At the r2SCAN level, Mg3V2O8 (Cmce) (+3.6% uniaxial strain along [001]) (remark: without LO-TO splitting) shows an ω_max(Γ) of 923 cm-1.
At the HSE12 level, Ba2 Hf1 O4 (Pbam, no. 55) (remark: without LO-TO splitting) shows an ω_max(Γ) of 638 cm-1.
According to HSE06, Ag1 Li1 O4 Sr2 (P4/mmm, no. 123) ([001] axis strained uniaxially by +3%) (remark: without LO-TO splitting) has an ω_max(Γ) of 608 cm-1.
According to HSE06, ordered Mg0.25Cd0.25Hg0.5Se (I-42m, no. 121) ([100] axis strained uniaxially by +0.8%) (remark: without LO-TO splitting) has an ω_max(Γ) of 270 cm-1.
According to SevenNet-l3i5 (machine-learned potential), Ti4GaC2Se (P-6m2) (remark: without LO-TO splitting) has an ω_max(Γ) of 537 cm-1.
At the r2SCAN+D3(BJ)-ATM level, ordered Ca2PCl0.5I0.5 (R-3m, no. 166) (remark: without LO-TO splitting) shows an ω_max(Γ) of 323 cm-1.
At the r2SCAN level, ordered Ga0.2Al0.8N (Imm2, no. 44) ([100] axis strained uniaxially by +0.5%) (remark: without LO-TO splitting) shows an ω_max(Γ) of 803 cm-1.
According to PET-MAD-S 1.6 (machine-learned potential), Fr1 Li3 S2 (P-3m1, no. 164) (remark: without LO-TO splitting) has an ω_max(Γ) of 623 cm-1.
At the r2SCAN level, Ga1 Li2 Te4 Tl1 (I-4, no. 82) (remark: without LO-TO splitting) shows an ω_max(Γ) of 329 cm-1.
According to HSE06, VIr3 (Pm-3m) (at 6 GPa) (remark: without LO-TO splitting) has an ω_max(Γ) of 201 cm-1.
At the PET-OMAD-S (machine-learned potential) level, Ge6SiC (P3m1) (-1.5% biaxial strain in the (0001) plane) (remark: without LO-TO splitting) shows an ω_max(Γ) of 617 cm-1.
According to HSE06, LaAlSe2 (P21) (on the lattice of LaGaSe2) (remark: without LO-TO splitting) has an ω_max(Γ) of 321 cm-1.
According to r2SCAN, ordered PbS0.8Te0.2 (R-3m, no. 166) (under biaxial strain of +2% in the (11-20) plane, other dimensions fixed) (remark: without LO-TO splitting) has an ω_max(Γ) of 220 cm-1.
According to PET-OMat-S (machine-learned potential), InAl3BAs5 (R3m) (remark: without LO-TO splitting) has an ω_max(Γ) of 607 cm-1.
At the r2SCAN level, Al1 Ga1 Pb1 Se4 (P4/nbm, no. 125) (remark: without LO-TO splitting) shows an ω_max(Γ) of 397 cm-1.
At the SevenNet-l3i5 (machine-learned potential) level, Ta2CO (P-3m1) (remark: without LO-TO splitting) shows an ω_max(Γ) of 607 cm-1.